DFT results

ZrHfSnSe6 (P3m1) / r2SCAN+rVV10 / effective mass of electrons 0.45 m0
Y2Zr2S7 (C2/m) / r2SCAN (remark: doubtful) / effective mass of electrons 1.20 m0
triclinic Cd2 Mg1 O5 Zn2 (P1), -1% equibiaxial strain in (001) / PBEsol (remark: doubtful: it relaxed to a cell whose proportions differ from the given one's by over 8%) / effective mass of electrons 0.11 m0
rhombohedral Cd2 Hg3 S5 (R3m), keeping the Pb$_{3}$Cd$_{2}$S$_{5}$ lattice / EV93 (remark: doubtful: the gap is so narrow that the bands may be inverted) / effective mass of electrons 0.14 m0